{"compound": "PdAs2S4", "space_group": "#143", "method": "r2SCAN+rVV10", "atomic volume [Å^3/atom]": 25}
{"compound": "Y3CuO5", "space_group": "#12", "method": "r²SCAN", "ΔE_f [eV atom⁻¹]": -3.2}